compound & space group & method & net spin moment [μB/atom] \\
\hline
Li2GeS3 & Cmc21 & r²SCAN+rVV10 & 0.00 \\